Task: estimate the r2SCAN+rVV10 result for Y5Se7 (C2/m, No. 12).
Answer: Y 4d electron count per atom (filled states) 1.8, Se 4p electron count per atom (filled states) 4.7 and selenium 4p band centre (filled states only, Fermi level at zero) -4.19 eV

Task: estimate the r2SCAN+rVV10 result for CeP2S6 (P42/m, No. 84).
Answer: Ce 5d electron count per atom (filled states) 2.1, Ce 4f electron count per atom (filled states) 1.0, barycentre of the filled part of the Ce 4f band referenced to the valence band edge Ev -0.78 eV, P 3p electron count per atom (filled states) 2.9, S 3p electron count per atom (filled states) 4.4 and barycentre of the filled part of the S 3p band referenced to the valence band edge Ev -2.04 eV

Q: What does DFT (r2SCAN) give for TiV4Al5 (P4/mmm)?
A: The Ti 3d electron count per atom (filled states) is 3.0, the titanium 3d band centre (filled states only, Fermi level at zero) is -1.48 eV, the V 3d electron count per atom (filled states) is 4.0, the vanadium 3d band centre (filled states only, Fermi level at zero) is -1.81 eV, the Al 3p electron count per atom (filled states) is 2.4 and the aluminum 3p band centre (filled states only, Fermi level at zero) is -3.55 eV.

Task: estimate the DFT (r2SCAN) result for Rh3Ni4 (I4/mmm, No. 139).
Answer: Ni 3d electron count per atom (filled states) 8.7, nickel 3d band centre (filled states only, Fermi level at zero) -2.31 eV, Rh 4d electron count per atom (filled states) 8.2 and rhodium 4d band centre (filled states only, Fermi level at zero) -3.06 eV

Task: estimate the DFT (r2SCAN) result for RhRuP (F-43m, No. 216).
Answer: Ru 4d electron count per atom (filled states) 7.3, ruthenium 4d band centre (filled states only, Fermi level at zero) -2.45 eV, Rh 4d electron count per atom (filled states) 8.2, rhodium 4d band centre (filled states only, Fermi level at zero) -2.85 eV, P 3p electron count per atom (filled states) 3.3 and phosphorus 3p band centre (filled states only, Fermi level at zero) -5.57 eV

Q: What does DFT (r2SCAN) give for Al3Zn2Hf (Cmmm, No. 65)?
A: The Hf 5d electron count per atom (filled states) is 3.7, the hafnium 5d band centre (filled states only, Fermi level at zero) is -2.42 eV, the Zn 3d electron count per atom (filled states) is 9.9, the zinc 3d band centre (filled states only, Fermi level at zero) is -7.92 eV, the Al 3p electron count per atom (filled states) is 2.5 and the aluminum 3p band centre (filled states only, Fermi level at zero) is -3.94 eV.

Q: What does DFT (r2SCAN) give for Mn3W3C (Fd-3m, No. 227)?
A: The W 5d electron count per atom (filled states) is 5.0, the tungsten 5d band centre (filled states only, Fermi level at zero) is -3.05 eV, the Mn 3d electron count per atom (filled states) is 5.7, the manganese 3d band centre (filled states only, Fermi level at zero) is -2.70 eV, the C 2p electron count per atom (filled states) is 3.3 and the carbon 2p band centre (filled states only, Fermi level at zero) is -5.66 eV.

Q: What does DFT (r2SCAN) give for In4PtRh3 (I4/mmm, No. 139)?
A: The In 5p electron count per atom (filled states) is 2.0 and the indium 5p band centre (filled states only, Fermi level at zero) is -4.36 eV.

Task: estimate the r2SCAN+rVV10 result for C4H5ON2Br (P-1, No. 2).
Answer: N 2p electron count per atom (filled states) 3.8, barycentre of the filled part of the N 2p band referenced to the valence band edge Ev -4.60 eV, Br 4p electron count per atom (filled states) 5.0 and barycentre of the filled part of the Br 4p band referenced to the valence band edge Ev -2.92 eV

Task: estimate the DFT (r2SCAN) result for Pt3La2Ge (Fmmm, No. 69).
Answer: Ge 4s electron count per atom (filled states) 1.4, germanium 4s band centre (filled states only, Fermi level at zero) -8.85 eV, Ge 4p electron count per atom (filled states) 2.8 and germanium 4p band centre (filled states only, Fermi level at zero) -3.00 eV

Task: estimate the DFT (r2SCAN) result for Fe2RhSi (P4mm).
Answer: Fe 3d electron count per atom (filled states) 6.8, iron 3d band centre (filled states only, Fermi level at zero) -2.80 eV, Rh 4d electron count per atom (filled states) 8.5, rhodium 4d band centre (filled states only, Fermi level at zero) -3.49 eV, Si 3p electron count per atom (filled states) 2.9 and silicon 3p band centre (filled states only, Fermi level at zero) -5.15 eV

Task: estimate the DFT (r2SCAN) result for CaK4F6 (R-3c, No. 167).
Answer: K 3p electron count per atom (filled states) 6.0, barycentre of the filled part of the K 3p band referenced to the valence band edge Ev -9.69 eV, F 2p electron count per atom (filled states) 5.8 and barycentre of the filled part of the F 2p band referenced to the valence band edge Ev -0.50 eV

Q: What does r2SCAN+rVV10 give for C10H40Mn2N10S6Sn2 (P-1)?
A: The Sn 5s electron count per atom (filled states) is 1.2, the barycentre of the filled part of the Sn 5s band referenced to the valence band edge Ev is -9.06 eV, the Sn 5p electron count per atom (filled states) is 1.4, the barycentre of the filled part of the Sn 5p band referenced to the valence band edge Ev is -3.84 eV, the C 2p electron count per atom (filled states) is 2.8 and the barycentre of the filled part of the C 2p band referenced to the valence band edge Ev is -6.81 eV.

Task: estimate the r2SCAN+rVV10 result for SnBaI4 (C2/m, No. 12).
Answer: Ba 5p electron count per atom (filled states) 6.0, barycentre of the filled part of the Ba 5p band referenced to the valence band edge Ev -12.67 eV, Sn 5s electron count per atom (filled states) 2.0, barycentre of the filled part of the Sn 5s band referenced to the valence band edge Ev -5.25 eV, Sn 5p electron count per atom (filled states) 1.7 and I 5p electron count per atom (filled states) 5.5

Q: What does DFT (r2SCAN) give for Ti6FeRu (I4/mmm)?
A: The Ti 3d electron count per atom (filled states) is 2.9, the titanium 3d band centre (filled states only, Fermi level at zero) is -1.42 eV, the Fe 3d electron count per atom (filled states) is 6.9, the iron 3d band centre (filled states only, Fermi level at zero) is -1.77 eV, the Ru 4d electron count per atom (filled states) is 7.4 and the ruthenium 4d band centre (filled states only, Fermi level at zero) is -3.01 eV.

Q: What does DFT (r2SCAN) give for ZnYCa (I4mm, No. 107)?
A: The Y 4d electron count per atom (filled states) is 2.5, the yttrium 4d band centre (filled states only, Fermi level at zero) is -1.22 eV, the Zn 3d electron count per atom (filled states) is 10 and the zinc 3d band centre (filled states only, Fermi level at zero) is -7.21 eV.

Task: estimate the DFT (r2SCAN) result for Ta2Mg3O8 (C2/c, No. 15).
Answer: Ta 5d electron count per atom (filled states) 2.3, barycentre of the filled part of the Ta 5d band referenced to the valence band edge Ev -3.43 eV, O 2p electron count per atom (filled states) 5.1 and barycentre of the filled part of the O 2p band referenced to the valence band edge Ev -2.01 eV

Task: estimate the DFT (r2SCAN) result for SrO2 (I4/mmm, No. 139).
Answer: O 2p electron count per atom (filled states) 4.7 and barycentre of the filled part of the O 2p band referenced to the valence band edge Ev -3.16 eV

Task: estimate the DFT (r2SCAN) result for RuLaSr2O6 (C2/m, No. 12).
Answer: O 2p electron count per atom (filled states) 5.0 and barycentre of the filled part of the O 2p band referenced to the valence band edge Ev -2.36 eV

Task: estimate the r2SCAN+rVV10 result for CoK5O2Te (P4/mmm, No. 123).
Answer: K 3p electron count per atom (filled states) 6.0, barycentre of the filled part of the K 3p band referenced to the valence band edge Ev -14.90 eV, Co 3d electron count per atom (filled states) 7.5, barycentre of the filled part of the Co 3d band referenced to the valence band edge Ev -1.80 eV, O 2p electron count per atom (filled states) 5.2 and barycentre of the filled part of the O 2p band referenced to the valence band edge Ev -3.52 eV

Q: What does DFT (r2SCAN) give for CaRuIn5 (P4/mmm)?
A: The Ru 4d electron count per atom (filled states) is 7.6, the ruthenium 4d band centre (filled states only, Fermi level at zero) is -1.74 eV, the In 5s electron count per atom (filled states) is 1.2, the indium 5s band centre (filled states only, Fermi level at zero) is -5.49 eV, the In 5p electron count per atom (filled states) is 2.1 and the indium 5p band centre (filled states only, Fermi level at zero) is -2.94 eV.

Q: What does r2SCAN+U give for TcCe7Br12 (R-3, No. 148)?
A: The Br 4p electron count per atom (filled states) is 5.4 and the bromine 4p band centre (filled states only, Fermi level at zero) is -5.36 eV.

Q: What does DFT (r2SCAN) give for RuMgGe (P4/nmm, No. 129)?
A: The Ru 4d electron count per atom (filled states) is 7.7, the ruthenium 4d band centre (filled states only, Fermi level at zero) is -2.14 eV, the Ge 4s electron count per atom (filled states) is 1.5, the germanium 4s band centre (filled states only, Fermi level at zero) is -8.90 eV, the Ge 4p electron count per atom (filled states) is 3.3 and the germanium 4p band centre (filled states only, Fermi level at zero) is -3.19 eV.

Q: What does DFT (r2SCAN) give for Cd2K2TeO6 (C2/m, No. 12)?
A: The Te 5p electron count per atom (filled states) is 1.3, the barycentre of the filled part of the Te 5p band referenced to the valence band edge Ev is -4.74 eV, the O 2p electron count per atom (filled states) is 5.1 and the barycentre of the filled part of the O 2p band referenced to the valence band edge Ev is -2.13 eV.

Task: estimate the DFT (r2SCAN) result for Nb3MgBi6O18 (P1, No. 1).
Answer: Bi 6s electron count per atom (filled states) 1.7, barycentre of the filled part of the Bi 6s band referenced to the valence band edge Ev -8.03 eV, Bi 6p electron count per atom (filled states) 1.3, barycentre of the filled part of the Bi 6p band referenced to the valence band edge Ev -3.50 eV, Nb 4d electron count per atom (filled states) 2.5 and barycentre of the filled part of the Nb 4d band referenced to the valence band edge Ev -3.99 eV

Q: What does DFT (r2SCAN) give for Ga2Cu3Y (Cmmm, No. 65)?
A: The Y 4d electron count per atom (filled states) is 2.2, the yttrium 4d band centre (filled states only, Fermi level at zero) is -2.42 eV, the Cu 3d electron count per atom (filled states) is 9.7, the copper 3d band centre (filled states only, Fermi level at zero) is -3.38 eV, the Ga 4s electron count per atom (filled states) is 1.1 and the gallium 4s band centre (filled states only, Fermi level at zero) is -7.18 eV.

Q: What does DFT (r2SCAN) give for URb2O2F4 (C2/m, No. 12)?
A: The O 2p electron count per atom (filled states) is 4.5, the barycentre of the filled part of the O 2p band referenced to the valence band edge Ev is -1.77 eV, the F 2p electron count per atom (filled states) is 5.5 and the barycentre of the filled part of the F 2p band referenced to the valence band edge Ev is -2.41 eV.

Q: What does r2SCAN+U give for MnSnO3 (R3c)?
A: The O 2p electron count per atom (filled states) is 5.1 and the barycentre of the filled part of the O 2p band referenced to the valence band edge Ev is -3.48 eV.

Task: estimate the DFT (r2SCAN) result for SrPt6Ga12 (R-3m).
Answer: Pt 5d electron count per atom (filled states) 8.9, platinum 5d band centre (filled states only, Fermi level at zero) -4.17 eV, Ga 4s electron count per atom (filled states) 1.1, gallium 4s band centre (filled states only, Fermi level at zero) -7.04 eV, Ga 4p electron count per atom (filled states) 2.1 and gallium 4p band centre (filled states only, Fermi level at zero) -4.26 eV

Task: estimate the DFT (r2SCAN) result for Ba3Pt2ZrO9 (P63/mmc).
Answer: O 2p electron count per atom (filled states) 5.1 and barycentre of the filled part of the O 2p band referenced to the valence band edge Ev -3.17 eV

Task: estimate the DFT (r2SCAN) result for CsNaCeF6 (P-31c).
Answer: F 2p electron count per atom (filled states) 5.5 and barycentre of the filled part of the F 2p band referenced to the valence band edge Ev -0.83 eV

Task: estimate the DFT (r2SCAN) result for SrRh2O4 (Pmmn).
Answer: Rh 4d electron count per atom (filled states) 7.3, barycentre of the filled part of the Rh 4d band referenced to the valence band edge Ev -2.42 eV, O 2p electron count per atom (filled states) 5.0 and barycentre of the filled part of the O 2p band referenced to the valence band edge Ev -4.46 eV